Calculated properties

## ordered Cd0.5Hg0.5Te (11-20) (P3m1), 6.9 Å thin film
rSCAN results
electron affinity (EA): 3.9 eV

## alpha-quartz SiO2 (0001), 9.2 Å thin film
HSE06@PBE results
electron affinity (EA): 4.3 eV
measured: SiO2 (amorphous): electron affinity 0.9 eV (300 K, approximate)